Calculated properties

| crystal | case | method | remark | result |
|---|---|---|---|---|
| [WF$_{7}$(OH)]²⁻(aq) | dodecahedral geometry, singlet state | B3LYP-D4/C-PCM with 12 explicit outer waters | - | mean W–F bond distance 1.990 angstrom; average W–O distance to the hydroxo ligands 1.894 angstrom; number of hydrogen bonds donated to outer-sphere water molecules 1; number of hydrogen bonds accepted from outer-sphere water molecules 7 |
| [WF$_{5}$(H$_{2}$O)] in water | octahedral, spin multiplicity 2 | B3LYP-D4/C-PCM with 12 explicit outer waters | a species often fell apart among outer waters | mean W–F bond distance 1.913 angstrom; average W–O$_{w}$ bond distance 1.973 angstrom; number of hydrogen bonds donated to outer-sphere water molecules 2; number of hydrogen bonds accepted from outer-sphere water molecules 3 |